bilayer of boron phosphide on WSSe (Se-W-S from the bottom) in AbA Cb stacking, sites labeled bottom to top, uppercase for anions and lowercase for cations, strained to the same lattice parameter by r2SCAN+rVV10 (remark: not checked against measurements) → energy relative to AbA Ba stacking -24.50 meV per unit cell, interlayer gap Δz between the interfacial atomic planes 3.375 Å, electrostatic potential jump from the vacuum below to the vacuum above -526.1 mV, frequency of the shearing vibration between rigid layers 27.3 cm^-1, interlayer breathing mode of rigid layers 53.9 cm^-1, Δne transferred from the lower to the upper layer -7.96 ×10¹² cm⁻²